Computed values

## interstitially incorporated O close to where an amorphous Al<sub>2</sub>O<sub>3</sub> film meets bixbyite-phase In<sub>2</sub>O<sub>3</sub>(001), in amorphous Al<sub>2</sub>O<sub>3</sub>, 0.4 Å away from interface 2, relaxed coordination 2 × Al + 1 × In in charge state +2 and 4 × Al in charge state -2
r²SCAN results
remark: one site in one model; the defect moves or rebonds away from this site; its depth differs with its charge; the same calculation in HSE06 missed its lab check
ε(0/-2) − E<sub>VBM</sub> of bixbyite In<sub>2</sub>O<sub>3</sub>: 1.64 eV